Computed values

| Compound | Space group | System | Theory | Remark | Result |
|---|---|---|---|---|---|
| Ta2C | P-3m1 | Mo migration by the vacancy mechanism, on Ta's site, paired with a vacancy of Ta | PBEsol on r2SCAN geometries | not checked against measurements | vacancy–solute binding energy, positive for attraction 0.08 eV |
| monoclinic ZrO2 | P21/c | Ti on Zr's site, charge +2, spin 1, about C1 symmetry, nucleus: Ti with 7 O at 1.89 to 2.17 Å, part of the defect, 2.11 Å from the atom with the most spin | r2SCAN on HSE06 geometries | not checked against measurements; a lower, rearranged state exists | nuclear quadrupole coupling constant C_Q of ⁴⁷Ti -21.0 MHz |
| gas-phase reaction BH2I → BI + H2 | - | - | r2SCAN+rVV10//PBE0-D3(BJ) | the same calculation in ωB97M-V missed its lab check on main-group barriers | ΔH‡ at 298 K for one step 345.0 kJ mol⁻¹ |
| interstitial F in amorphous In-Zn-O with an In/Zn atomic ratio of 1/1 | - | at a site where it rests at charge -1 as a fluoride ion, with F bonded to Zn at 2.18 Å, In at 2.22 Å, In at 2.36 Å, In at 2.46 Å, Fermi level at the conduction band minimum, against ½F2 | HSE06 | a learned potential made the glass; not checked against measurements; one site in one model | formation energy in charge state -1 -3.16 eV |